DFT results

C$_{20}$H$_{30}$Cl$_2$O$_2$P$_2$Pt in No. 2 / r2SCAN+rVV10 / mean atomic volume 9 Å3/atom